Calculated properties

| Compound | Space group | Case | Theory | Electron affinity [eV] |
|---|---|---|---|---|
| SrLa2SnO6 | P21/c | (001) surface, 6.0 Å film | N12-SX | 2.20 |